Simulation summary

crystal  space group  functional  magnetic moment [μ_B/atom]
VRuPd  Cmc2_1  r²SCAN  0.00
InVO(PO4)  P-1  r2SCAN+U  0.00